Simulation summary

Calculations on a surface Si atom (bonded to 3 Si, and to C of the adsorbate; 2.0 Å below the adsorbate-free surface's top heavy atom) beside reacted AlMe2(OiPr) (split into C4H10AlClO (with Cl from the slab, with no bond to the surface) and CH3 (on Si)) on Si(111):Cl with a single Cl on every topmost Si atom (coverage 0.87 × 10¹⁴ cm⁻²) with HSE06 ΔSCF on r2SCAN+rVV10 geometries (remark: its lab check passed, but had no case like this; other products may be lower) yield an E<sub>B</sub>(Si 2p3/2) (adsorbate-free surface E<sub>vac</sub> = 0, calibrated to one experimental line) of 105.24 eV and a Si 2p3/2 binding energy shift relative to the substrate peak of 0.01 eV.